Computed values

AlNb2 in P4_2/mnm by r²SCAN => elastic constant (C11) 294 GPa, elastic constant (C12) 96.7 GPa, elastic constant (C13) 103 GPa, elastic constant (C33) 306 GPa, elastic constant (C44) 81.6 GPa, elastic constant (C66) 88.2 GPa
BiRh2Sr5 in I4/mcm by r²SCAN => elastic constant (C11) 54.4 GPa, elastic constant (C12) 30.0 GPa, elastic constant (C13) 20.3 GPa, elastic constant (C33) 41.1 GPa, elastic constant (C44) 21.3 GPa, elastic constant (C66) 22.2 GPa
Ba3Nb2O2(PO4)4 in P-1 by r²SCAN => elastic constant (C45) 10.6 GPa, elastic constant (C46) 5.4 GPa, elastic constant (C56) -4.1 GPa
RhAgSe2 in R-3m by r²SCAN => elastic constant (C11) 112 GPa, elastic constant (C12) 45.6 GPa, elastic constant (C13) 59.3 GPa, elastic constant (C33) 214 GPa, elastic constant (C44) 5.2 GPa, elastic constant (C14) 0.0 GPa